First-principles data

With r2SCAN on r2SCAN+rVV10 geometries, we obtain for a surface Rh atom (bonded to 9 Rh, and to P of the adsorbate; 0.2 Å above the adsorbate-free surface's top heavy atom) beside intact adsorbed PH3 on bare Rh(111) slab (coverage 1.01 per nm²) (remark: at best metastable, as a reacted form is lower) a Bader effective charge of rhodium in the ground state of -0.15 e and a Bader charge of Rh with the core hole (hole charge included) of -0.25 e.